[DFT (PBEsol)] Chevrel-phase LiMo6Se8, -3% (0001) biaxial strain: density of states within about 0.4 eV of the Fermi level = 0.512 states/eV per atom, energy relative to the unstrained cell = 11.03 meV/atom, mean in-plane stress, positive in tension = -3.065 GPa